Computed values

We ran r²SCAN on the nearest metal to an H on metal at an O vacancy holding one H (charge +1) in amorphous InGaZnO4 generated with a cooling rate of 270 K/ps (remark: such values missed their lab check; a learned potential made the glass; some sites include a lasting rearrangement of the glass) and found that its mean abs(C_Q) of ⁶⁷Zn for 8 sites with Zn as that atom is 15.7 MHz, its smallest absolute ⁶⁷Zn quadrupole coupling constant C_Q among 8 sites occupied by Zn is 10.4 MHz, its unsigned ⁶⁷Zn QCC (C_Q), max. over 8 Zn sites is 25.4 MHz, its 1σ spread in the magnitude of C_Q(⁶⁷Zn) across 8 Zn sites is 5.0 MHz, its magnitude of the ⁷¹Ga quadrupole coupling constant C_Q, averaged over 14 sites where the metal is Ga is 16.7 MHz and its magnitude of the weakest ⁷¹Ga NMR quadrupolar coupling C_Q among 14 such Ga sites is 4.6 MHz.

When the nearest metal to an H on metal at an O vacancy holding two H (charge +2) in non-crystalline In-Zn oxide of metal composition In:Zn = 1:3 is calculated with HSE06 on r2SCAN geometries (remark: such values missed their lab check; a learned potential made the glass), the mean abs(C_Q) of ⁶⁷Zn for 4 sites with Zn as that atom is 17.3 MHz, the smallest absolute ⁶⁷Zn quadrupole coupling constant C_Q among 4 sites occupied by Zn is 11.6 MHz, the unsigned ⁶⁷Zn QCC (C_Q), max. over 4 Zn sites is 24.9 MHz and the 1σ spread in the magnitude of C_Q(⁶⁷Zn) across 4 Zn sites is 5.6 MHz.